Cd2Mg3S3Se2 in R3m by PET-MAD-S 1.6 (machine-learned potential) → volume 25.1 A^3/atom
tetragonal CuAg2SbS4 in I-4 by HSE12 → computed bandgap 1.56 eV
tetragonal ZnIr2Zr in P4/mmm, under biaxial strain of +1.5% in the (110) plane by r²SCAN+SOC → density of states within about 0.2 eV of the Fermi energy 0.225 states/eV per atom, mean magnitude of the group velocity on the Fermi surface 5.466 10⁵ m/s, strain-induced change in total energy 8.593 meV atom⁻¹, average in-plane stress (tensile positive) 5.895 GPa
In2S in P-3m1 by HSE → lowest optical-branch frequency at the BZ center (negative for an imaginary mode) 74.99 cm^-1
hexagonal Al2Ta in P6/mmm by GGA-PBEsol → lowest optical-branch frequency at the BZ center (negative for an imaginary mode) 111.6 cm^-1
orthorhombic SnAlV6 in Amm2 by r²SCAN → E_form -0.14 eV atom⁻¹
CaPbS2 in C2/m by GW (G0W0 from r²SCAN) → computed direct band gap 2.750 eV
rhombohedral Zn3Cd2S2Te3 in R3m by HSE (remark: without LO-TO splitting) → ω_max(Γ) 312 cm^-1
monoclinic CdCaSrTeO6 in Cm by HSE → computed bandgap 3.50 eV
orthorhombic PdRhLa2 in Amm2 by r²SCAN → computed bandgap 0.00 eV
LuCuSnS3 in P21/m by SevenNet-l3i5 (machine-learned potential) → E_form -1.05 eV atom⁻¹
rhombohedral Al2PSb in R3m, under an applied pressure of 2 GPa by PBEsol on HSE06 bands with spin–orbit coupling → orientation-averaged electron mobility at room temperature 370.6 cm²/Vs, μ_e,ab (300 K) 389.5 cm²/Vs, 300 K electron mobility along the crystallographic c-axis 332.9 cm²/Vs
tetragonal CdAgPO4 in I-4 by r²SCAN → electron band mass 0.42 m_e
rhombohedral GaScN2 in R-3m, [11-20] axis strained by +2.4%, remaining dimensions unchanged by optB86b-vdW → computed direct band gap 2.543 eV
Ca2Rh3 in Immm by HSE12s → magnetic moment per atom 0.38 μB per atom
hexagonal GeSiC2 in P-6m2, under uniaxial strain of +1.5% in the [1-100] direction by LDA → computed bandgap 1.46 eV